{"formula": "ZrSi2", "sg": "Cmcm", "case": "Fe on Zr's site", "xc": "DFT (r2SCAN)", "Bader charge of Fe [e]": 0.31, "magnetic moment of Fe [μB]": 2.59, "relaxation volume [Å³]": -6.3, "shortest Fe-Si distance [Å]": 2.46}
{"formula": "HfB2 (hafnium diboride)", "sg": "P6/mmm, No. 191", "case": "Fe_{Hf}", "xc": "DFT (r2SCAN)", "Bader charge of Fe [e]": 0.89, "magnetic moment of Fe [μB]": 3.19, "relaxation volume [Å³]": -3.3, "shortest Fe-B distance [Å]": 2.49, "shortest Fe-Hf distance [Å]": 3.11}